Formula & Space group & Case & Theory & Theoretical E$_{gap}$ [eV] \\
\hline
YLaPdCu & F-43m & on the lattice of YScPdCu & optB88-vdW & 0.0 \\
Na$_3$Au$_2$I & #123 & - & rSCAN & 0.0 \\
LaGa$_3$ & #59 & - & HSE12s & 0.0 \\
SrRuRhSi2 & I-4m2 & - & AM05 & 0.0 \\